Calculated properties

Task: estimate the HSE06 result for Pb substituting for Cu in CuInGe2O6 (R3) (1 in 4).
Answer: N(E) within ~0.4 eV of E_F 0.033 states/eV per atom

Q: What does LDA give for the point defect Ni_Ru in CsCl-type RuTi (site fraction 1/16)?
A: The N(E) within ~0.4 eV of E_F is 0.432 states/eV per atom.

Task: estimate the r2SCAN result for the point defect Sn_In (site 1 of 4) in ordered InP0.875As0.125 (#47) (site fraction 1/16).
Answer: N(E) within ~0.4 eV of E_F 0.430 states/eV per atom

Q: What does r2SCAN give for a neutral Ru vacancy in RuCuZn2 (C2/m) (36-atom cell)?
A: The N(E) within ~0.4 eV of E_F is 0.469 states/eV per atom.

Task: estimate the vdW-DF2 result for Y substituting for Ru in Ru2B3 (P63/mmc) (6.25% Y).
Answer: N(E) within ~0.4 eV of E_F 0.285 states/eV per atom

Task: estimate the HSE06+D3(BJ) result for the point defect Li_i[0] in ordered PtS0.6Se1.2Te0.2 (#156) (45 atoms per supercell).
Answer: N(E) within ~0.4 eV of E_F 0.227 states/eV per atom

Q: What does MS-PBEl give for the point defect Ga_B in Ni4CaB (#191) (site fraction 1/6)?
A: The N(E) within ~0.4 eV of E_F is 0.877 states/eV per atom.

Q: What does HSE06 give for a neutral C interstitial in IrRh (R-3m) (32-atom cell)?
A: The N(E) within ~0.4 eV of E_F is 0.830 states/eV per atom.

Task: estimate the WC result for the point defect Sc_Ti (next to 1 Ge, 6 Ni and 4 Si) in ordered TiNiGe0.25Si0.75 (#6) (25% Sc substitution).
Answer: N(E) within ~0.4 eV of E_F 0.643 states/eV per atom

Q: What does HSE12s give for MgNi4Zn (F-43m)?
A: The N(E) within ~0.4 eV of E_F is 0.585 states/eV per atom.

Task: estimate the LDA result for the point defect Pb_Ga (8-fold site) in Ga4Zr5 (#193) (site fraction 1/16).
Answer: N(E) within ~0.4 eV of E_F 0.951 states/eV per atom

Task: estimate the SCAN+rVV10 result for the point defect Va_Se[0] (site 2 of 3) in ordered HfS0.25Se0.75Te (#6) (24 atoms per supercell).
Answer: N(E) within ~0.4 eV of E_F 0.312 states/eV per atom

Q: What does AM05 give for Heusler ScPd2Sn (Fm-3m)?
A: The N(E) within ~0.4 eV of E_F is 0.489 states/eV per atom.

Task: estimate the HSE06 result for a neutral Ir vacancy (12-fold site) in CrIr2 (P-62m) (27-atom cell).
Answer: N(E) within ~0.4 eV of E_F 0.678 states/eV per atom

Task: estimate the HSE06 result for the point defect Va_Cu[0] in Sn2CuNi (#51) (32 atoms per supercell).
Answer: N(E) within ~0.4 eV of E_F 0.367 states/eV per atom

Q: What does HISS give for a neutral Pd vacancy (8-fold site) in Ca2ScPd3As4 (P-4m2) (40-atom cell)?
A: The N(E) within ~0.4 eV of E_F is 0.319 states/eV per atom.

Task: estimate the r2SCAN result for Sc4CSe3 (#65).
Answer: N(E) within ~0.4 eV of E_F 0.349 states/eV per atom, Hill-averaged shear modulus G_H 67.82 GPa, VRH Young's modulus 165.7 GPa, Poisson's ratio (Hill) 0.222, isotropic aggregate V_P 6.273 km/s and isotropic aggregate V_S 3.750 km/s

Q: What does optB88-vdW give for the point defect Pd_Al (next to 8 Al and 4 Ti) in Al2Ti (#141) (6.25% Pd substitution)?
A: The N(E) within ~0.4 eV of E_F is 0.494 states/eV per atom.

Q: What does HISS give for SnAlV6 (#200)?
A: The N(E) within ~0.4 eV of E_F is 0.434 states/eV per atom, the spin polarization ratio near the Fermi energy is -24.89 %, the maximum site-projected spin moment is 0.376 μ_B and the mixing energy relative to V3Sn and V3Al in the Pm-3n structure is 7.045 meV per atom.

Q: What does MS0 give for Hf3Te2 (#139)?
A: The N(E) within ~0.4 eV of E_F is 0.590 states/eV per atom.

Task: estimate the HSE06 result for the point defect Va_Cu[0] (next to 8 Cu and 4 Rh) in Cu6PdRh (#123) (32 atoms per supercell).
Answer: N(E) within ~0.4 eV of E_F 0.372 states/eV per atom

Q: What does r2SCAN give for the point defect Lu_Sc in Rh4Sc (#12) (site fraction 1/6)?
A: The N(E) within ~0.4 eV of E_F is 0.994 states/eV per atom.

Q: What does r2SCAN give for Au substituting for Ni in RuPt2NiAl4 (I4/mmm) (1 in 4)?
A: The N(E) within ~0.4 eV of E_F is 0.315 states/eV per atom.

Q: What does PBEsol give for the point defect Y_La in LaMg4Ba3 (#123) (site fraction 1/4)?
A: The N(E) within ~0.4 eV of E_F is 0.987 states/eV per atom.

Task: estimate the PBEsol result for the point defect Va_Si[0] in RuYSi (#129) (24 atoms per supercell).
Answer: N(E) within ~0.4 eV of E_F 0.792 states/eV per atom

Task: estimate the PBEsol result for Ga2In2N3As (#156).
Answer: N(E) within ~0.4 eV of E_F 0.077 states/eV per atom

Q: What does mBEEF give for Ga2Ti6C (#225)?
A: The N(E) within ~0.4 eV of E_F is 0.915 states/eV per atom, the spin polarization ratio near the Fermi energy is -11.99 % and the maximum site-projected spin moment is 0.410 μ_B.

Q: What does r2SCAN give for the point defect Co_Ir[0] in Ni4Co3Ir (#12) (32 atoms per supercell)?
A: The N(E) within ~0.4 eV of E_F is 1.002 states/eV per atom, the spin polarization ratio near the Fermi energy is -65.95 %, the total magnetic moment per cell is 38.18 μ_B and the maximum site-projected spin moment is 2.005 μ_B.

Q: What does r2SCAN give for VMo3S3Se5 (#156)?
A: The N(E) within ~0.4 eV of E_F is 0.191 states/eV per atom, the spin polarization ratio near the Fermi energy is -18.21 % and the maximum site-projected spin moment is 1.012 μ_B.

Task: estimate the PBEsol result for a neutral Ge vacancy (next to 3 Ge, 2 Si, 2 Ti and 3 V) in Ti3VGe4Si4 (C2) (36-atom cell).
Answer: N(E) within ~0.4 eV of E_F 0.441 states/eV per atom

Task: estimate the vdW-DF2 result for the point defect Br_Te in RuLa3Te (#12) (site fraction 1/6) (remark: doubtful: the cells may differ in a second way, such as a distortion that only some of them made, so their differences needn't come from the stated change).
Answer: N(E) within ~0.4 eV of E_F 0.762 states/eV per atom

Q: What does HSE12s give for the point defect Cu_Rh in RhMn3Nb2 (#194) (site fraction 1/6) (remark: doubtful: it relaxed to a cell whose proportions differ from the given one's by over 8%)?
A: The N(E) within ~0.4 eV of E_F is 0.568 states/eV per atom.